Crystal; System; Functional; Remark; Result
reactant complex of the gas-phase ligand exchange Ni(acac)2 + Al(CH3)2Cl → Ni(acac)Cl + Al(acac)(CH3)2; "triplet; acac: acetylacetonate"; ωB97X-D3(BJ); a ground state's spin is unsure; molar entropy at 298 K and 1 bar referenced to the isolated reactants -194.8 J/(mol K)
pristine p(2×2)-reconstructed Ge(100) with buckled dimers; N atom (bonded to 2 H and N, and to Ge of the surface) of intact adsorbed N2H4, surface concentration Γ = 0.78 nm⁻²; r2SCAN ΔSCF on r2SCAN+rVV10 geometries; not checked against measurements; "ΔBE(N 1s) vs. N bonded to 2 H and N in N₂H₄(g) 0.52 eV; initial-state N 1s binding energy shift with respect to N bound to 2 H and another N in gaseous N₂H₄ 3.54 eV; N 1s final-state shift vs. N with 2 H and one N as nearest neighbors in N₂H₄ vapor -3.02 eV"
OH-terminated m-HfO₂(-111) (terminal OH: 2.3 nm⁻², bridging OH: 2.3 nm⁻²); C atom (bonded to H, C and 2 Co) of intact adsorbed dicobalt hexacarbonyl tert-butylacetylene, surface concentration Γ = 0.76 nm⁻²; r2SCAN ΔSCF on r2SCAN+rVV10 geometries; "not checked against measurements; less sure, as electrons probably drifted into a level that the hole pulls down"; "core-level C 1s binding-energy shift (relative to C bonded to H, C and 2 Co in gaseous CCTBA) -0.21 eV; final-state (screening) part of the C 1s shift (relative to C bonded to H, C and 2 Co in gaseous CCTBA) -0.90 eV"
InGaZnO₄ in the amorphous phase; "In atom (neighbours O at 2.11, 2.15, 2.18, 2.26, 2.27 and 2.51 Å; nearest metal In at 3.16 Å; 5.72 Å from the defect) at an O vacancy holding one H (charge 0; as H on metal; the missing O was bonded to 1 Ga and 2 Zn; nearest metals Zn at 1.8 Å, Ga at 1.9 Å, Zn at 2.0 Å, Zn at 2.7 Å and Zn at 3.3 Å)"; r2SCAN meta-GGA; "a learned potential made the glass; it may ionize in a larger cell; this form is never the stable one in HSE06"; "N_s↑ − N_s↓ in the atom's PAW sphere 0.001 electrons; p-orbital spin population in the atom's PAW sphere 0.000 electrons; local d spin magnetization in the PAW sphere 0.000 electrons"
amorphous In-Zn oxide (In:Zn = 5:1); "Zn atom (bonded to 4 O; 3.43 Å from the defect) at interstitial H (charge -1; as a hydroxyl; nearest metals Zn at 2.5 Å, In at 2.7 Å, In at 2.9 Å, In at 2.9 Å and In at 3.1 Å)"; r2SCAN meta-GGA; "not checked against measurements; a learned potential made the glass; it may ionize in a larger cell; metals trap two of the electrons, and in HSE06 such forms are almost never as stable as charge +1; includes a lasting rearrangement of the glass; without the cell's charged background, about 0.2 eV higher per unit of positive charge; with the core hole its sign may differ"; "initial-state ΔBE(Zn 1s) vs. the Zn mean in the defect-free film -0.05 eV; Zn 1s BE shift (initial state only, same atom, defective minus pristine) 0.19 eV"
pseudomorphic 2 ML Mo/Ru(0001); -; RPBE; the added element's arrangement is assumed; vacuum work function 4.8 eV
the aqueous cleavage of the Si-O bond of SiF3-OH by water (helped by H3PO4); 3 further explicit waters, etchant at 1 mol/L, associative path; ωB97M-V/C-PCM//B3LYP-D4; "this method missed its lab check; the change with temperature is unreliable"; "common logarithm of the transition-state theory (TST) rate per bond per second in 1 molar etchant at 80 °C 3.8; common logarithm of the transition-state theory (TST) rate per bond per second in 1 molar etchant at 160 °C 3.5"
product complex of the gas-phase ligand exchange AlHF2 + AlH3 → AlH2F + AlH2F; in the singlet electronic state; ωB97X-D3(BJ); -; "Al–F distance (bond formed in the reaction) 1.83 Å; Mayer bond order of the Al–F bond formed in the reaction 0.57"
zinc(II) oxide (ZnO); complex of a substitutional silver impurity at the zinc site and a missing zinc atom, charge -2, spin 1/2, about Cs symmetry, nucleus: O with 2 Zn at 1.89 Å and 1 Ag at 1.97 Å, 1.97 Å from the atom with the most spin; DD-PBE0 on HSE06 geometries; the sign means little, as η is near 1; C_Q(¹⁷O) 6.04 MHz
single Br atom on free-standing 1L h-BN with a 5-7-7-5 Stone–Wales defect; where it lands from below, the relaxed defect's two sides differing and one being called the upper; r2SCAN+rVV10; "bonds of the sheet break open; new bonds form within the sheet; the atom heals the defect"; "guest height above the sheet's central plane -2.74 Å; net atomic charge of Br from Bader analysis -0.23 e; μ_Br (PAW sphere) 0.50 μB; shortest guest–sheet Br–N distance 2.71 Å; largest atomic shift in the 2D host lattice 1.04 Å; magnetic moment from the integrated net spin density 1 μB"
Ga–O bond cleavage in Ga(OH)₂(H₂O)-OGa(OH)₂(H₂O) (a cluster model of Ga₂O₃) by HF₂⁻ in aqueous solution; 3 additional explicit waters, etchant concentration 1 mol/L, via initial coordination of the entering group to the metal; ωB97M-V/SMD//B3LYP-D4; "this method missed its lab check; the metal has fewer neighbors than in many solids, so may react far more easily than its film; the metal may hold too few waters; ωB97M-V's barriers on metals are below measured ones; forms with a further bridge, which can be much lower, were left out"; "gas-phase electronic energy term in the Gibbs free energy barrier ΔG‡ at 25 °C 48.5 kJ mol⁻¹; implicit solvation term in ΔG‡ (25 °C) -11.4 kJ mol⁻¹; ZPE part of the Gibbs barrier (25 °C) -11.2 kJ mol⁻¹; thermal enthalpy correction to ΔG‡ (excluding ZPE) at 25 °C 2.6 kJ mol⁻¹; entropy term (-TΔS) of the free energy barrier at 25 °C -7.9 kJ mol⁻¹"
clean AlAs(110) surface; reaction Te (adatom) + As (top layer) → Te (top layer) + As (adatom) (an adatom's exchange into the top layer), in-plane supercell area 1.36 nm²; transition-state theory on r2SCAN+rVV10; not checked against measurements; "decadic logarithm of the kinetic constant for passing over the barrier, k in s⁻¹, at 400 °C 6.5; decadic logarithm of the kinetic constant for passing over the barrier, k in s⁻¹, at 550 °C 7.6; decadic logarithm of the kinetic constant for passing over the barrier, k in s⁻¹, at 700 °C 8.4"
hydroxylated α-Al2O3(0001), with 15.3 bridging OH per nm²; "reaction O-H* + O-Ta(NMe2)4* → (O)2Ta(NMe2)3* + HNMe2 (later ligand exchange; following O-H* + Ta(NMe2)5 → O-Ta(NMe2)4* + HNMe2; the grafted Ta is bonded to one O of the surface), 1.37 nm² cell"; r2SCAN+rVV10; charges from the smooth valence density; "Bader charge Q_B (reacting Ta, TS) 2.68 e; Bader charge Q_B (reacting N, TS) -1.24 e"
beta-gallium(III) oxide; complex of a substitutional beryllium impurity at the gallium site and a substitutional germanium impurity at the gallium site, charge 0, on the Ga site with 4 O at 1.84 to 1.87 Å, atom: Be with 4 O at 1.64 to 1.78 Å, part of the defect; r2SCAN meta-GGA; -; ground-state Bader charge of Be 1.75 e
In₂O₃ in the amorphous phase; In atom (bonded to 6 O at 2.14 to 2.19 Å), quenched sample no. 7, free of defects; HSE06 on r2SCAN geometries; "such values missed their lab check, which had only other elements; a learned potential made the glass"; ¹¹⁵In nuclear quadrupole coupling constant (C_Q) 92 MHz
clean AlN(0001)-2×2 with Al adatoms; "reaction NH2N(CH3)2(g) → NH2* + N(CH3)2* (dissociative adsorption; NH2 goes to the Al rest atom and N(CH3)2 to the Al adatom) at an adatom and the nearest rest atom (bare Al and bare Al), 1.00 nm² cell"; HSE06-D3(BJ)//r2SCAN+rVV10; its k-points omit Γ, so the gap may be too wide; "calculated HOMO–LUMO gap of the thin slab before reaction (including surface states) 1.88 eV; vacuum-aligned highest occupied eigenvalue of the initial slab -4.66 eV; slab ε_LUMO referenced to the vacuum level (before reaction) -2.78 eV; calculated E_gap (thin slab, incl. surface states, TS) 0.76 eV; calculated thin-slab band gap including surface states with the products adsorbed 1.31 eV"
non-crystalline Ga-Zn oxide of metal composition Ga:Zn = 2:1; "O atom (bonded to 2 Ga and 1 Zn; to 2 Ga and 2 Zn without the defect; 2.76 Å from the defect) at an O vacancy holding two H (charge 0; as two H on metals; the missing O was bonded to 2 Ga and 2 Zn; nearest metals Ga at 2.2 Å, Ga at 2.4 Å, Zn at 2.5 Å, Zn at 2.6 Å and Ga at 3.6 Å)"; r2SCAN meta-GGA; "such values missed their lab check; a learned potential made the glass"; "oxygen-17 quadrupolar coupling C_Q -3.52 MHz; EFG asymmetry parameter η 0.58"
vapor-phase ligand metathesis of GeH₂(CH₃)₂ with Al(CH₃)₃ giving GeH(CH₃)₃ and AlH(CH₃)₂; -; transition-state theory with Eckart tunneling on PBE0-D3(BJ)//ωB97X-D3(BJ); not checked against measurements; "log10(k_∞/cm³ molecule⁻¹ s⁻¹) at 100 °C -27.2; log10(k_∞/cm³ molecule⁻¹ s⁻¹) at 200 °C -24.6; log10(k_∞/cm³ molecule⁻¹ s⁻¹) at 300 °C -22.9; log10(k_∞/cm³ molecule⁻¹ s⁻¹) at 400 °C -21.7"
Ru(CO)4 adsorbed on Ru/Si-terminated CsCl-type RuSi(110) precovered with 4.1 CO per nm²; slab cell with a surface area of 0.97 nm²; RPBE//rev-vdW-DF2; "the same calculation in rev-vdW-DF2 missed its lab check on clean surfaces; it may split as it lands"; "E_ads (negative if bound) -1.14 eV; E_ads − E_ads(clean surface), positive if weaker 0.71 eV"
reaction Ir(Cp)* + O* → Ir(cyclo[CCHCHCHCH])* + OH* on Ir(111); -; harmonic transition-state theory on r2SCAN+rVV10//rev-vdW-DF2; "the same calculation in rev-vdW-DF2 missed its lab check on barriers; an adsorbate's ring lies on the surface, and has nearly left its metal"; log10 of the reverse rate coefficient in s⁻¹ per surface site at 300 °C, for unit coverages of the reacting species 5.0
thermal ALD cycle Co₂(CO)₈ → purge → SiHCl₃ → purge → H₂ → purge for CoSi₂ on the Co/Si-terminated (110) surface of CoSi₂; doses: 10 Pa for 2 s then 100 Pa for 10 s then 100 Pa for 10 s, with 5 s purges; a mean-field microkinetic model on r2SCAN+rVV10//rev-vdW-DF2 (worse than guessing on published processes); "this model missed its lab check; growth from the precursor alone may be false; the model has no sink for the precursor's carbon, so any that stays limits growth; unlimited, CVD-like growth from an endless supply of gas, off the film's composition, with solid C favoured"; "net Co GPC at 300 °C 7.7 atoms/nm²; net Si GPC at 300 °C 0.26 atoms/nm²; net Co GPC at 400 °C 67 atoms/nm²; net Si GPC at 400 °C 3.1 atoms/nm²"
SiO₂/GaN(1-100) interface; "O atom (bonded to 2 Si at 1.62 Å with an angle of 142°; 4.8 Å from the defect's centre; 4.1 Å into the amorphous SiO2 from the interface) at an O vacancy (charge 0; 5.5 Å into the amorphous SiO2 from the interface) in a stack"; HSE06 hybrid DFT; one small model of the interface; IAO atomic charge of oxygen in the electronic ground state -0.92 e
reaction Al(acac)(CH3)* → Al(acac)* + CH3* on Al/Cu-terminated η2-CuAl(001) (axes b < c < a); acac: acetylacetonate; RPBE//rev-vdW-DF2; "the barrier may be too low, as DFT didn't follow the whole path; a much lower path may exist"; forward barrier E_a,fwd, referenced to the adsorbed reactant 1.42 eV
isolated neutral Os–Tl atom pair; lowest state found, impact parameter b = 0, vs. E_cm; scalar-relativistic LDA; "not checked against measurements; lacks spin-orbit coupling, which matters here"; "apsis of the collision at 1 eV 2.005 Å; apsis of the collision at 3 eV 1.928 Å; apsis of the collision at 10 eV 1.769 Å; apsis of the collision at 30 eV 1.551 Å; apsis of the collision at 100 eV 1.280 Å"